Task: estimate the r²SCAN+rVV10 result for an Al atom (bonded to 3 C, and to N of the surface) of intact adsorbed AlEt3 on TiN(111) with a complete NH monolayer at the would-be N positions (coverage 1.08 per nm²) (remark: an idealized termination).
Answer: shortest Al–C bond 2.01 angstrom, maximum Al–C bond length 2.02 angstrom, adsorbate–surface Al–N bond length 2.04 angstrom and vertical position with respect to the top non-H surface atom prior to adsorption 2.2 angstrom